With r2SCAN+rVV10, we obtain for C12H12CoN2O6V2 in P-1 an electrons per atom (filled shells, V 3d) of 3.0, a band centre from the valence band top (filled shells, V 3d) of -4.76 eV, an electrons per atom (filled shells, C 2p) of 2.7, a band centre from the valence band top (filled shells, C 2p) of -5.55 eV, an electrons per atom (filled shells, O 2p) of 4.8 and a band centre from the valence band top (filled shells, O 2p) of -3.92 eV. Calculations on Er1 Ge1 Sn1 in Cmcm with r2SCAN yield an electrons per atom (filled shells, Ge 4s) of 1.4, a band centre from the Fermi level (filled shells, Ge 4s) of -8.36 eV, an electrons per atom (filled shells, Ge 4p) of 2.8 and a band centre from the Fermi level (filled shells, Ge 4p) of -2.73 eV. With r2SCAN, we obtain for In1 La1 Pd2 in Pmma an electrons per atom (filled shells, La 5d) of 2.0, a band centre from the Fermi level (filled shells, La 5d) of -2.80 eV, an electrons per atom (filled shells, La 4f) of 0.2, a band centre from the Fermi level (filled shells, La 4f) of -2.24 eV, an electrons per atom (filled shells, Pd 4d) of 9.3 and a band centre from the Fermi level (filled shells, Pd 4d) of -3.25 eV. Calculations on Y4SnGeTe2 in I-4m2 with r2SCAN+rVV10 yield an electrons per atom (filled shells, Te 5p) of 4.5 and a band centre from the Fermi level (filled shells, Te 5p) of -3.76 eV. With r2SCAN, we obtain for Co12 Er2 P7 in P-6 an electrons per atom (filled shells, Er 5d) of 2.5, an electrons per atom (filled shells, Co 3d) of 7.9, a band centre from the Fermi level (filled shells, Co 3d) of -2.26 eV, an electrons per atom (filled shells, P 3p) of 3.7 and a band centre from the Fermi level (filled shells, P 3p) of -5.52 eV. With r2SCAN+rVV10, we obtain for Ho2 Li3 Pm1 Te6 in C2/m an electrons per atom (filled shells, Pm 5d) of 1.9, an electrons per atom (filled shells, Ho 5d) of 1.9, an electrons per atom (filled shells, Te 5s) of 1.7, a band centre from the valence band top (filled shells, Te 5s) of -10.44 eV, an electrons per atom (filled shells, Te 5p) of 4.8 and a band centre from the valence band top (filled shells, Te 5p) of -2.02 eV. Calculations on Ag1 In1 Pt1 Rh1 in F-43m with r2SCAN yield an electrons per atom (filled shells, Rh 4d) of 8.6, a band centre from the Fermi level (filled shells, Rh 4d) of -1.65 eV, an electrons per atom (filled shells, Pt 5d) of 9.1, a band centre from the Fermi level (filled shells, Pt 5d) of -2.89 eV, an electrons per atom (filled shells, Ag 4d) of 9.8 and a band centre from the Fermi level (filled shells, Ag 4d) of -4.49 eV. With r2SCAN, we obtain for trigonal potassium germanium fluoride an electrons per atom (filled shells, K 3p) of 6.0, a band centre from the valence band top (filled shells, K 3p) of -9.05 eV, an electrons per atom (filled shells, Ge 4s) of 0.5, a band centre from the valence band top (filled shells, Ge 4s) of -6.10 eV, an electrons per atom (filled shells, Ge 4p) of 0.7 and a band centre from the valence band top (filled shells, Ge 4p) of -3.38 eV. Calculations on C1 In1 Sc1 Ti2 in P4/mmm with r2SCAN yield an electrons per atom (filled shells, In 5p) of 2.7, a band centre from the Fermi level (filled shells, In 5p) of -2.26 eV, an electrons per atom (filled shells, C 2p) of 3.5 and a band centre from the Fermi level (filled shells, C 2p) of -3.38 eV. Calculations on Mg1 Pd1 Pt2 in P4/mmm with r2SCAN yield an electrons per atom (filled shells, Pd 4d) of 9.4, a band centre from the Fermi level (filled shells, Pd 4d) of -3.00 eV, an electrons per atom (filled shells, Pt 5d) of 9.1 and a band centre from the Fermi level (filled shells, Pt 5d) of -3.10 eV. With r2SCAN, we obtain for Sm2Pt6P3 in I41/amd an electrons per atom (filled shells, Sm 5d) of 2.2, a band centre from the Fermi level (filled shells, Sm 5d) of -3.58 eV, an electrons per atom (filled shells, Pt 5d) of 8.8, a band centre from the Fermi level (filled shells, Pt 5d) of -3.90 eV, an electrons per atom (filled shells, P 3p) of 3.6 and a band centre from the Fermi level (filled shells, P 3p) of -5.42 eV. Calculations on Cr1 Se3 Si1 in R-3 with r2SCAN+rVV10 yield an electrons per atom (filled shells, Cr 3d) of 4.7, a band centre from the valence band top (filled shells, Cr 3d) of -1.83 eV, an electrons per atom (filled shells, Si 3p) of 2.4, an electrons per atom (filled shells, Se 4p) of 4.5 and a band centre from the valence band top (filled shells, Se 4p) of -2.55 eV. Calculations on La4 O4 S3 in Amm2 with r2SCAN yield an electrons per atom (filled shells, S 3p) of 4.5 and a band centre from the valence band top (filled shells, S 3p) of -1.78 eV. With r2SCAN, we obtain for NbV5Ru6 in Cmmm an electrons per atom (filled shells, Nb 4d) of 4.1, a band centre from the Fermi level (filled shells, Nb 4d) of -3.53 eV, an electrons per atom (filled shells, V 3d) of 3.7, a band centre from the Fermi level (filled shells, V 3d) of -2.63 eV, an electrons per atom (filled shells, Ru 4d) of 7.3 and a band centre from the Fermi level (filled shells, Ru 4d) of -3.50 eV. With r2SCAN, we obtain for BaSrGe in P4/nmm an electrons per atom (filled shells, Ba 5p) of 6.0, a band centre from the valence band top (filled shells, Ba 5p) of -14.32 eV, an electrons per atom (filled shells, Ge 4s) of 1.7, a band centre from the valence band top (filled shells, Ge 4s) of -7.25 eV, an electrons per atom (filled shells, Ge 4p) of 4.4 and a band centre from the valence band top (filled shells, Ge 4p) of -1.00 eV. Calculations on Cr2 Cu1 Mn3 O24 P6 in P1 with r2SCAN+U yield an electrons per atom (filled shells, P 3p) of 1.0, a band centre from the valence band top (filled shells, P 3p) of -6.11 eV, an electrons per atom (filled shells, O 2p) of 5.0 and a band centre from the valence band top (filled shells, O 2p) of -3.97 eV.